Computed values

Compound; Symmetry; Case; Functional; Remark; ΔE_f [eV atom⁻¹]
Ba2SrAg3In9; #42; -; DFT (r2SCAN); -; -0.45
V4CoNi4; #139; -; DFT-PBEsol; -; -0.13
CaCd; Fd-3m; -; hybrid DFT (HSE06); doubtful: it includes the strain energy of another functional's geometry; -0.21
SrMg2P2O8; #160; -; DFT (r2SCAN); -; -2.78
MoReTe4; #187; -; mBEEF; doubtful: it includes the strain energy of another functional's geometry; -0.02
HfTaCN; #156; -; MACE-MPA-0 (machine-learned potential); -; -0.74
Re3Pd5; Cmmm; -; hybrid DFT (HSE06); doubtful: it includes the strain energy of another functional's geometry; 0.23
Pb4AtI7; Cm; -; DFT (r2SCAN); doubtful: it includes the strain energy of another functional's geometry; -0.92
InGa6P4As3; #160; -; vdW-DF; doubtful: it includes the strain energy of another functional's geometry; -0.32
In6NPAs4; #6; -; MS2; doubtful: it includes the strain energy of another functional's geometry; -0.10
CsNa2TaTeSe3; #8; -; DFT-PBEsol; -; -0.91
Zr2V2CN3; #65; -; DFT-PBEsol; -; -1.28
Li2AgSb; #38; -; MS-PBEl; doubtful: it includes the strain energy of another functional's geometry; -0.19
Cs2CuSnTeSe3; #8; -; MACE-MPA-0 (machine-learned potential); -; -0.62
YFe2Al2; #139; ferromagnetic configuration; hybrid DFT (HSE06); doubtful: the cell isn't fully relaxed; -0.02
SrCaTeO5; #8; -; hybrid DFT (HSE06); doubtful: it includes the strain energy of another functional's geometry; -2.14